Calculated properties

Ba2ZrFeO6 (No. 225), at p = 6 GPa; DFT-PBE; shortest Zr–neighbor distance in the first coordination shell: 2.089 Å; first-shell Zr bond distance (max.): 2.089 Å
ZrTi3Si3Ge (No. 6); DFT-PBEsol; shortest Zr–neighbor distance in the first coordination shell: 2.617 Å; first-shell Zr bond distance (max.): 2.920 Å
Hf2Zr4C3N3 (No. 12); DFT-PBE; shortest Zr–neighbor distance in the first coordination shell: 2.297 Å; first-shell Zr bond distance (max.): 2.360 Å
Zr2TiPdSi4 (No. 6); DFT-PBE; shortest Zr–neighbor distance in the first coordination shell: 2.660 Å; first-shell Zr bond distance (max.): 3.352 Å
Pb2ZrTiO6 (I4mm), -2.4% biaxial strain in the (001) plane, other dimensions held; DFT-r2SCAN (remark: doubtful); shortest Zr–neighbor distance in the first coordination shell: 1.945 Å; first-shell Zr bond distance (max.): 2.374 Å
HfZr3C2N2 (Cm); DFT-PBE; shortest Zr–neighbor distance in the first coordination shell: 2.309 Å; first-shell Zr bond distance (max.): 2.354 Å
ZrTi3Si4 (No. 6); DFT-PBE; shortest Zr–neighbor distance in the first coordination shell: 2.638 Å; first-shell Zr bond distance (max.): 2.873 Å